L1₁-ordered PtCu by r²SCAN → average on-site IFC (Pt) 208 N/m, average on-site IFC (Cu) 100 N/m
Hg3AsS4Br [P63mc, hexagonal] by r²SCAN (remark: signs depend on the cell's orientation) → second-order NLO tensor element d33 -4.35 pm/V, second-order NLO tensor element d31 -3.86 pm/V
Ba(OH)Cl (barium hydroxychloride) [Pnma, orthorhombic] by HSE06 → ε_∞ 3.03, real part of the refractive index 1.74, optical anisotropy Δn 0.014, normal-incidence reflectivity from ε_∞ 0.073, electronic dipole polarizability 7.00 Å³ per formula unit
WMoSe2S2 [P-3m1, trigonal], T = 600 K by r²SCAN+rVV10 → third-order force as a percentage of the second-order force for classical thermal displacements 17, Γ_4ph as a percentage of Γ_total for heat-carrying phonons 7, percentage contribution of tunneling to thermal conductivity 0.00
Mg2ZnN2 [I4/mmm], at 300 K by r²SCAN → lattice thermal conductivity κ_L in the a direction 16 W/mK, b-axis lattice thermal conductivity 16 W/mK, lattice thermal conductivity κ_l in the c direction 21 W/mK
CaPtSi [P213, cubic] by r²SCAN → critical temperature for superconductivity with Coulomb parameter μ* = 0.10 0.00 K, critical temperature for superconductivity with Coulomb parameter μ* = 0.16 0.00 K
antiferroelectric sodium cyanide, holes by r²SCAN + SOC → Seebeck coefficient (1e+18 cm⁻³ doping, 900 K) 822 μV/K, Seebeck coefficient (1e+19 cm⁻³ doping, 900 K) 624 μV/K, Seebeck coefficient (1e+20 cm⁻³ doping, 900 K) 426 μV/K, Seebeck coefficient (1e+21 cm⁻³ doping, 900 K) 232 μV/K
MgRuO4 [P2/c, monoclinic], T = 300 K by r²SCAN → third-order force as a percentage of the second-order force for classical thermal displacements 15, Γ_4ph as a percentage of Γ_total for heat-carrying phonons 6, percentage contribution of tunneling to thermal conductivity 5
LaBiO2Te [I4mm, tetragonal], T = 300 K by r²SCAN → wavenumber below which vibrational modes carry 50% of the heat current 60 cm-1, wavenumber below which vibrational modes carry 90% of the heat current 334 cm-1
BaCdAsF [P4/nmm, tetragonal], holes by HSE06 + SOC → Seebeck coefficient (1e+18 cm⁻³ doping, 600 K) 592 μV/K, Seebeck coefficient (1e+19 cm⁻³ doping, 600 K) 396 μV/K, Seebeck coefficient (1e+20 cm⁻³ doping, 600 K) 212 μV/K, Seebeck coefficient (1e+21 cm⁻³ doping, 600 K) 80 μV/K
In5As3S3 [Pmm2] by r²SCAN + SOC (remark: The undoped crystal's own electrons and holes change the coefficient by 10 μV/K or more up to 10¹⁸ per cm³ at 900 K, and the second set's often at heavier doping and lower temperature too. Those values hang on the gap, and on giving electrons and holes the same relaxation time. r2SCAN usually makes a gap too narrow. HSE06 gives these bands a gap of 0.98 eV) → undoped Seebeck coefficient at 600 K -236 μV/K, undoped Seebeck coefficient at 900 K -195 μV/K
MgNiFe4O8 [R3m, rhombohedral] by HSE06 → ε_∞ 4.77, real part of the refractive index 2.18, optical anisotropy Δn 0.076, normal-incidence reflectivity from ε_∞ 0.138, electronic dipole polarizability 19.8 Å³ per formula unit